Computed values

* TiFe2Si [Fm-3m]: SCAN+rVV10 (remark: doubtful: it includes the strain energy of another functional's geometry) formation energy per atom -0.68 eV/atom
* PtPdSi [P4/nmm]: MACE-MPA-0 (machine-learned potential) formation energy per atom -0.63 eV/atom
* LiTaFeSn [F-43m]: r²SCAN formation energy per atom -0.07 eV/atom
* Zr2TeSe [P21/c], 2 + 2 superlattice: PET-OMAD-S (machine-learned potential) formation energy per atom -1.13 eV/atom